Computed values

1. tetragonal CsV2P2 (I4/mmm): MACE-MPA-0 (machine-learned potential) cell volume per atom 22.4 Å^3/atom
2. trigonal Cd2Zn2S3Se (P3m1): DFT-PBEsol cell volume per atom 22.8 Å^3/atom
3. trigonal WMo3S3Se5 (P3m1), under biaxial strain of +0.8% in the (0001) plane: rev-vdW-DF2 (remark: doubtful: the gap is so narrow that the bands may be inverted) hole conductivity effective mass (directional harmonic mean) 0.877 m₀
4. rhombohedral RhAl (R-3m): DFT-r2SCAN longitudinal wave velocity of the polycrystalline aggregate 6.112 km s⁻¹, transverse acoustic velocity vT in polycrystalline form 3.119 km s⁻¹, Debye temperature from elastic constants 432.9 K
5. HfTiZr2O8 (I-42m), +1.5% uniaxial strain along [001]: DFT-PBE cell volume per atom 11.3 Å^3/atom
6. half-Heusler MgCuBi (F-43m): optB86b-vdW cell volume per atom 21.6 Å^3/atom
7. monoclinic Ta2WCN2 (Pm), under biaxial strain of -1.2% in the (010) plane: DFT-PBE mean density of states in a window of roughly ±0.2 eV centred on EF 0.134 states/eV per atom, strain energy 7.701 meV atom⁻¹, average in-plane stress (tensile positive) -8.473 GPa
8. tetragonal LuBiAl2O6 (P4/mmm), at 7.5 GPa: HSE06@PBE calculated minimum direct band gap 4.727 eV
9. CuAl3 (P4/mmm): WC mean density of states in a window of roughly ±0.2 eV centred on EF 0.294 states/eV per atom
10. trigonal Ga5AlSb6 (P3m1): DFT-r2SCAN E_form -0.24 eV per atom
11. rock-salt PbTe (Fm-3m), under uniaxial strain of +1% in the [001] direction: revPBE strain energy 1.001 meV atom⁻¹, σ_uniaxial (tensile > 0) 0.878 GPa
12. trigonal GeSi5C5Sn (P3m1): DFT (LDA) mean density of states in a window of roughly ±0.4 eV centred on EF 0.154 states/eV per atom
13. tetragonal BaSrTi2O6 (P4/mmm), under biaxial strain of -1.2% in the (100) plane: revPBE me* 0.59 m₀
14. TiPtSi2 (Pm): PET-OMAD-S (machine-learned potential) E_form -0.61 eV per atom
15. tetragonal Cr2CoB (I-4): DFT-PBE lattice parameter along the a axis 8.520 angstrom, c-axis length 4.262 angstrom
16. orthorhombic ZrMoTe4 (Pmn21): DFT (LDA) calculated bandgap 0.00 eV